Simulation summary

V_O–H complex near the a-Al2O3/a-InGaZn4O7 interface, 0.1 Å into the amorphous Al2O3 from interface 1 by HSE06 (remark: one site in one model; the glass itself may hold the carrier; the passivant doesn't stay bonded at the defect; a nearby site is lower; a lower state of another sort isn't counted; includes a wider rearrangement of the stack; this method missed its lab check) => (+3/+1) charge transition level above the VBM of amorphous InGaZn4O7 2.10 eV